DFT results

| compound | space group | system | method | heat of solution of Fe [eV] | heat of solution of Fe at saturation [eV] | change of volume by one atom of Fe [Å³] |
|---|---|---|---|---|---|---|
| Hf2N | P42/mnm | isolated Fe impurity | DFT-r2SCAN | 2.05 | 2.37 | 13.1 |